Computed values

## Ti2RhC (R-3m), (11-20) surface, 8.9 Å film
HSE12 results
calculated band gap Eg: 0.00 eV

## Ni3Cu (No. 123)
r2SCAN+rVV10 results
calculated band gap Eg: 0.00 eV

## Pb8S2TeSe5 (No. 139)
r2SCAN results
calculated band gap Eg: 0.52 eV

## Mg2FeGa3 (No. 194), (10-10) facet, 13.5 Å thick film
HSE03 results
calculated band gap Eg: 0.00 eV

## Ba3Sc2Bi4 (No. 12), (0 1 0) facet, 4.9 Å thick film
PBEsol results
calculated band gap Eg: 0.88 eV

## Hf2Nb2CN2 (No. 44), (1 0 0) facet, 4.4 Å thick film
HSE03 results
calculated band gap Eg: 0.00 eV

## Cs6Sn2BiSb5 (No. 1)
r2SCAN results
calculated band gap Eg: 0.00 eV

## K2TeBr4I2 (No. 12), (0 0 1) facet, 12.9 Å thick film
HSE06 results
calculated band gap Eg: 2.73 eV

## Pt3AgCu8, (001) film, about 13 Å thick ({111} on the underlying cubic axes), with Ir for the outermost Cu
r2SCAN results
calculated band gap Eg: 0.00 eV

## FeBi2SnO6 (P21/c), (010) surface, 12.0 Å film
HSE12s results
calculated band gap Eg: 3.32 eV

## Y5SnSe4 (No. 87), (1 0 0) facet, 9.2 Å thick film
HSE06 results
calculated band gap Eg: 0.00 eV

## Sc3CoZn2 (P4/mmm), (110) surface, 9.0 Å film
HISS results
calculated band gap Eg: 0.00 eV

## Cs3TlGa2O6 (No. 12)
PBEsol results
calculated band gap Eg: 1.64 eV

## Nb2W, (001) slab, ~10 Å thick, outermost Nb replaced by Si
optPBE-vdW results
calculated band gap Eg: 0.00 eV

## ordered PdIn0.5Ga0.5 (No. 123), (1 1 0) facet, 10.9 Å thick film
vdW-DF-cx results
calculated band gap Eg: 0.00 eV

## Pb3CdSeTe3 (Cm)
HISS results
calculated band gap Eg: 1.12 eV

## TaSn2S6 (No. 12), two-dimensional crystal, 2 monolayers
HSE06+D3(BJ) results
calculated band gap Eg: 0.00 eV

## Tb2Pd2In (P4/mbm), (100) surface, 3.8 Å film
r2SCAN results
remark: doubtful: the cell isn't fully relaxed
calculated band gap Eg: 0.00 eV

## LaPd5Ag2 (No. 139), (1 0 0) facet, 4.2 Å thick film
HSE06 results
calculated band gap Eg: 0.00 eV

## Y2Ni2Sn, (010) slab, ~11 Å thick, outermost Ni replaced by Au
HSE06 results
calculated band gap Eg: 0.00 eV

## Hf2RuSi2 (C2/m)
HSE06 results
calculated band gap Eg: 0.00 eV

## TaWMo2P4 (No. 156), (11-20) facet, 4.8 Å thick film
r2SCAN results
calculated band gap Eg: 0.00 eV

## Ta2MoCo9 (P-3m1)
HSE06 results
calculated band gap Eg: 0.00 eV

## Sc4IrCu2In (No. 166), (11-20) facet, 9.3 Å thick film
r2SCAN results
calculated band gap Eg: 0.00 eV

## ZrNb2CN2 (No. 164), (10-10) facet, 5.5 Å thick film
r2SCAN+SOC results
calculated band gap Eg: 0.00 eV

## Hg3Zn2Se2Te3 (No. 8), (0 1 0) facet, 8.7 Å thick film
HSE06 results
calculated band gap Eg: 1.70 eV

## WRuNiSi3 (R3m), (11-20) surface, 7.8 Å film
HSE06 results
calculated band gap Eg: 0.00 eV

## Hf4In2BN (No. 164), (10-10) facet, 5.8 Å thick film
HISS results
calculated band gap Eg: 0.00 eV

## PtBi2 (Pnnm)
HISS+SOC results
calculated band gap Eg: 0.00 eV
measured: PtBi2 (phase not stated): band gap 0 eV (a metal, no gap)

## BaPdSn3, (100) film, about 10 Å thick, with Au for the outermost Pd
BLYP results
calculated band gap Eg: 0.00 eV

## In6Al3GaP10 (No. 5)
LDA results
calculated band gap Eg: 1.02 eV

## β-Si3N4 (P63/m)
PBEsol+D3(BJ) results
calculated band gap Eg: 4.04 eV
measured: Si3N4 (amorphous): band gap 5.0 eV (stoichiometric)